First-principles data

formula, space group, system, functional, remark, result
BaAu3Ge, No. 129, -, DFT (PBEsol), -, bulk modulus B0 81 GPa
NaLiTiF6, P312, -, DFT (r2SCAN), doubtful, harmonic average of the effective mass of holes over crystal directions 3.401 m_0
ordered Zr0.2Ti0.8Fe, No. 123, "(110)-oriented surface, 8.4 Å film", HSEsol, -, theoretical electronic band gap 0.00 eV
Ba2HgAsBi, Cc, "neutral As vacancy, 30-atom cell, from the pure elements", hybrid DFT (HSE06), doubtful: it includes the strain energy of another functional's geometry, energy of formation 1.68 eV